{"compound": "Hf(OiPr)4 adsorbed on Ru(0001), with a quarter layer of O in hcp hollows (2×2)", "system": "not dissociated, surface concentration 0.57E14 cm-2", "method": "r2SCAN+rVV10", "largest Δr(C–H) upon adsorption [Å]": 0.027}
{"compound": "dimethylaluminium chloride adsorbed on adsorbate-free Nb(110)", "system": "not dissociated, surface concentration 0.81E14 cm-2", "method": "r2SCAN+rVV10", "remark": "at best metastable, as a reacted form is lower in r2SCAN+rVV10", "largest Δr(C–H) upon adsorption [Å]": 0.035}
{"compound": "BMe3 adsorbed on bare NiSi(010), in the setting Pnma, whose b is the shortest axis", "system": "not dissociated, surface concentration 0.89E14 cm-2", "method": "r2SCAN+rVV10", "remark": "the thin slab distorts; the surface is metastable, as it has a lower form", "largest Δr(C–H) upon adsorption [Å]": 0.045}